Computed values

Q: What does rev-vdW-DF2//r2SCAN+rVV10 give for the reaction O-WF5* + HCOOH → O-WF4(O2CH)* + HF (co-reactant's ligand exchange; following O-H* + WF6 → O-WF5* + HF; the grafted W is bonded to one O of the surface) on α-cristobalite SiO$_{2}$(101) surface with 4.9 single silanol groups/nm² (cell area 1.63 nm²) (remark: not checked against measurements)?
A: The adsorption energy E$_{ads}$ of the reactant (negative = exothermic) is -0.78 eV, the overall reaction energy ΔE (isolated reactants → isolated products) is 0.37 eV, the reaction energy ΔE at the best site sampled, with reactants and products at infinite separation is 0.30 eV, the relative energy of the adsorbed product state before desorption (separated reactants = 0) is -0.16 eV and the desorption energy E$_{des}$ of the gaseous product is 0.53 eV.